We ran PBE on Ga₆AsP₃Sb₂ in #1 (remark: doubtful: it includes the strain energy of another functional's geometry) and found that its excess enthalpy over a mechanical mixture of Imm2 Ga₃As₂Sb and Imm2 Ga₃P₂Sb is 1.666 meV per atom.

We ran PET-OMat-S (machine-learned potential) on Ga₃AsPSb in #1 and found that its excess enthalpy over a mechanical mixture of Imm2 Ga₃As₂Sb and Imm2 Ga₃P₂Sb is 1.803 meV per atom.